Computed values

Calculations on HgZn₄Te₃S₂ [No. 1] with Stillinger-Weber (force field) yield a K_0 of 73 GPa. Calculations on NaSnAs [No. 186] with rev-vdW-DF2 yield a K_0 of 28 GPa. With DFT-PBEsol, we obtain for LiIn₄F₅ [No. 87] a K_0 of 34 GPa. With PET-OMat-S (machine-learned potential), we obtain for CuZr₂N [No. 166] a K_0 of 132 GPa. With SevenNet-0 (machine-learned potential), we obtain for ScZrO [No. 129] a K_0 of 128 GPa. With MACE-MPA-0 (machine-learned potential), we obtain for Sc3PtO [Pm-3m] a K_0 of 114 GPa. With DFT-PBEsol, we obtain for Cd₆ZrO₈ [No. 225] a K_0 of 125 GPa. Calculations on calcium fluosilicate [No. 225] with DFT-PBEsol yield a K_0 of 67 GPa. With DFT-PBEsol, we obtain for InAl4P5 [Cm] a K_0 of 83 GPa. Calculations on TiIrPtAu [No. 47] with PET-OMat-S (machine-learned potential) yield a K_0 of 218 GPa. Calculations on Mg2Rh4ZnSi [P4/mmm] with MACE-MPA-0 (machine-learned potential) yield a K_0 of 157 GPa. With PET-OMAD-S+D3(BJ) (machine-learned potential), we obtain for Bi₃SbS₄Br₄ [No. 1] a K_0 of 36 GPa. Calculations on Nb₅TaSn₂ [No. 115] with PET-OMAD-S (machine-learned potential) yield a K_0 of 158 GPa. With optB88-vdW, we obtain for KIrS₂ [No. 164] a K_0 of 78 GPa. Calculations on HfMoS3Te [P3m1] with rVV10 yield a K_0 of 39 GPa. With PET-MAD-S 1.6+D3(BJ) (machine-learned potential), we obtain for Ag₂ZrCl₆ [No. 148] a K_0 of 21 GPa. With PET-OMat-S (machine-learned potential), we obtain for Mg₃VO₄ [No. 65] (remark: not the ground state) a K_0 of 149 GPa. Calculations on TaW2Mo2C5 [P3m1] with MACE-MPA-0 (machine-learned potential) yield a K_0 of 405 GPa. With PET-MAD-S 1.6 (machine-learned potential), we obtain for Hf₃TaAl₂C₂ [No. 156] a K_0 of 140 GPa. Calculations on Sr3Sc2O5Se [P4/mmm] with N12 yield a K_0 of 95 GPa. With PET-OMat-S (machine-learned potential), we obtain for Ag₃TaTe₄ [No. 215] a K_0 of 17 GPa. With DFT-PBEsol, we obtain for Hf4Cr [I4/m] a K_0 of 116 GPa. Calculations on GaAl3As3Sb [R3m] with PET-OMat-S (machine-learned potential) yield a K_0 of 59 GPa. With DFT-PBEsol, we obtain for NbRuN₂ [No. 26] a K_0 of 124 GPa. With SevenNet-0 (machine-learned potential), we obtain for Cu₂TlAlOSe₃ [No. 1] a K_0 of 54 GPa. With DFT-HSE06, we obtain for MgLu₃Y₂ [No. 123] a K_0 of 41 GPa. With DFT-PBEsol, we obtain for BaCo2O6 [P-31m] a K_0 of 107 GPa. Calculations on Cd₄Pt₂InAl [No. 187] with PET-OMAD-S (machine-learned potential) yield a K_0 of 110 GPa. With HISS, we obtain for LiScSTe [No. 156] a K_0 of 48 GPa. Calculations on ScGaSb₂S₆ [No. 6] with DFT-r2SCAN (remark: doubtful: it relaxed to a cell whose proportions differ from the given one's by over 8%) yield a K_0 of 21 GPa. Calculations on GaAlAsSb [No. 26] with DFT-PBEsol yield a K_0 of 60 GPa. With DFT-PBEsol, we obtain for ZnAlAsS [No. 160] a K_0 of 73 GPa.